Simulation summary

formula & system & theory & remark & log10 uptake rate on Mo(110) minus log10 uptake rate on Al₂O₃ at 150 °C & log10 uptake rate on Mo(110) minus log10 uptake rate on Al₂O₃ at 250 °C & log10 uptake rate on Mo(110) minus log10 uptake rate on Al₂O₃ at 350 °C \\
\hline
clean Mo(110) surface versus an a-Al₂O₃ surface with 7.2 OH groups per nm² & initial uptake of trimethylgallium with no inhibitor, at 10 Pa precursor & transition-state theory on r²SCAN+rVV10 (no better than guessing on published processes) & this method missed its lab check on sticking probabilities; first steps on ideal surfaces, not a film's selectivity; one patch of a glass that a learned potential made; the slab has a lower form; this approach missed its lab check on selectivity; uptake on Mo(110) may be too high & 0.0 & 0.0 & 0.0 \\